Computed values

At the r2SCAN+rVV10 level, a Si atom (bonded to O and 3 C) of intact adsorbed SiMe3(OH) on amorphous HfO2 with 6.7 OH groups/nm² (0.84 nm⁻² coverage) (remark: one small patch, and a learned potential made the glass) shows an internuclear distance of the silicon-oxygen bond of 1.68 Å, a shortest Si-C bond distance of 1.86 Å, a length of the longest silicon–carbon bond of 1.87 Å and a height along the surface normal, measured from the adsorbate-free slab's topmost heavy atom of 0.0 Å. At the r2SCAN+rVV10 level, the reaction N-H* + SbCl3 → N-SbCl2* + HCl (first ligand exchange) on β-Si3N4(0001) substrate with reactive-site densities of 6.0 NH2/nm² and 6.0 NH/nm² (1.50 nm² supercell) (remark: this method missed its lab check on barriers; a higher saddle may lie on the way; no saddle was found) shows a forward reaction barrier from the adsorbed state of 1.65 eV.